Calculated properties

1. rhombohedral Ca₄PtO₆ (space group R3̄c), V_Pt⁰ defect, Pt-rich: r2SCAN unrelaxed defect formation energy 7.46 eV
2. monoclinic C₄H₁₀CuIN₂ (space group C2/m), holes: HSE06 + SOC S at carrier concentration 1e+18 cm⁻³ and T = 900 K 744 μV K⁻¹, S at carrier concentration 1e+19 cm⁻³ and T = 900 K 545 μV K⁻¹, S at carrier concentration 1e+20 cm⁻³ and T = 900 K 346 μV K⁻¹, S at carrier concentration 1e+21 cm⁻³ and T = 900 K 145 μV K⁻¹
3. rhombohedral Ge₃As₂Te₆ (space group R3m), holes: r2SCAN + SOC (remark: The undoped crystal's own electrons and holes change the coefficient by 10 μV/K or more up to 10²⁰ per cm³ at 300 K, up to 10²⁰ at 600 K and up to 10²⁰ at 900 K, and the second set's often at heavier doping and lower temperature too. Those values hang on the overlap, and on giving electrons and holes the same relaxation time. r2SCAN can close a real gap. HSE06 gives these bands no gap) maximum power factor divided by relaxation time at 300 K 5.5 ×10¹⁰ W/(m K² s), maximum power factor divided by relaxation time at 600 K 6.7 ×10¹⁰ W/(m K² s), maximum power factor divided by relaxation time at 900 K 13 ×10¹⁰ W/(m K² s)
4. trigonal MgPdTeO₆ (space group P3̄1c): r2SCAN + SOC intrinsic Seebeck coefficient at 900 K with DOS scattering 359 μV K⁻¹
5. tetragonal ScTi₂Zn₃ (space group P4/mmm): r2SCAN paramagnetic Curie–Weiss temperature 42 K, maximum magnon propagation speed 43 km/s, spin-wave velocity along the slowest direction 31 km/s
6. orthorhombic YPt₂Si₂ (space group Fmmm): r2SCAN principal component of the electric field gradient at the platinum site 7.94 ×10²¹ V/m², platinum electric field gradient (EFG) asymmetry parameter 0.43, principal component of the electric field gradient at the silicon site -0.62 ×10²¹ V/m², silicon electric field gradient (EFG) asymmetry parameter 0.70
7. Li4ZrRuO6 (space group C2): r2SCAN avg. Bader vol. (Li) 3.0 Å³, avg. Bader vol. (Zr) 9.8 Å³, avg. Bader vol. (Ru) 10.7 Å³, avg. Bader vol. (O) 13.7 Å³
8. monoclinic Pt₂RhTe₆ (space group C2/m): r2SCAN+rVV10 principal component of the electric field gradient at the platinum site 8.19 ×10²¹ V/m², platinum electric field gradient (EFG) asymmetry parameter 0.05
9. orthorhombic Cd₂ZnO₃ (space group Imm2), Zn_Cd defect, in the growth that favours it most: r2SCAN with HSE06 band edges charge-state 0 formation energy (EF at the VB maximum) 0.00 eV
10. Pb₂ZrTiO₆(110) [perovskite (100)] covered by Cu(100): r2SCAN+rVV10 with HSE06 band edges (remark: this method failed a lab check: a barrier's change between two metals on one substrate) n-type Schottky barrier height 0.34 eV
11. tetragonal Rb₂KPdF₆ (space group I4/m): r2SCAN shifted to the HSE06 gap optical absorption edge at 10 μm⁻¹ (direct transitions only) 3.54 eV
12. Sr4Au2In5 (space group P2/m): r2SCAN principal component of the electric field gradient at the gold site 30.6 ×10²¹ V/m², gold electric field gradient (EFG) asymmetry parameter 0.21, Au quadrupolar coupling magnitude 405 MHz, highest-frequency Au NQR line 204 MHz
13. triclinic C₁₀H₁₆Eu₂Mo₄N₂O₂₂ (space group P1): r2SCAN+U+rVV10 calculated energy gap 0.1 eV
14. half-Heusler YNiSb: GW (G0W0@r2SCAN) calculated direct gap Eg^dir 1.42 eV, calculated band gap in the presence of spin-orbit coupling 0.53 eV, calculated min. direct gap (incl. SOC) 1.28 eV
15. C8H6N2O2 (space group P-1): r2SCAN+rVV10 shifted to the HSE06 gap Vd 5.0
16. LaVO4 (space group P21/c), Si on V's site, in the growth that favours it most: r2SCAN with HSE06 band edges (remark: further charges may be stable) defect formation energy E^f for a mid-gap Fermi level 0.39 eV